Simulation summary

Task: estimate the r2SCAN+rVV10 result for TlCeSe₂ [R-3m, No. 166].
Answer: average volume of thallium atoms by Bader partitioning 31.8 Å³, average volume of cerium atoms by Bader partitioning 21.5 Å³ and average volume of selenium atoms by Bader partitioning 35.4 Å³